formula & space group & functional & result \\
\hline
Pb$_2$NiF$_6$ & P$\bar{3}$ & r²SCAN+U+rVV10 & shear modulus of elasticity 32 GPa; Young's modulus of elasticity 84 GPa \\
Ti6AlSnO & Pmn21 & DFT-r2SCAN & highest magnetic moment on any atom 0.19 μB; saturation magnetisation μ_0M_s 0.00 T; magnitude of the spin polarisation P at the Fermi energy 3 % \\